Simulation summary

compound	space group	functional	result
NaCu3Hg2Ge2S8	C2	HSE	D_calc 4.979 g cm⁻³; avg. NN distance rNN 2.314 Å; a-axis length 7.862 Å; b-axis length 10.93 Å; cell length c 7.891 Å; angle β between the conventional lattice vectors a and c 90.05 °
Zr4Ti3Mn5V4	I4mm	GGA-PBEsol	D_calc 6.997 g cm⁻³; avg. NN distance rNN 2.552 Å; a-axis length 6.114 Å; cell length c 12.53 Å; average nearest-neighbor distance around Ti (CN = 13) 2.819 Å; average nearest-neighbor distance around Mn (CN = 13) 2.786 Å